First-principles data

Crystal  Case  Theory  Remark  Shortest nitrogen–tantalum distance, from the molecule to the surface [angstrom]  Bader net charge of the adsorbate [e]
amorphous Ta2O5 surface with an OH density of 4.7 nm⁻²  (ethylcyclopentadienyl)(pyrrolyl)ruthenium adsorbed, slab cell with a surface area of 1.27 nm²  r2SCAN+rVV10  one patch of a glass that a learned potential made; the slab has a lower form  2.36  0.11